Pt3AuSn8 [R-3], at 4.5 GPa; GGA-PBEsol; mean atomic volume: 22 A^3/atom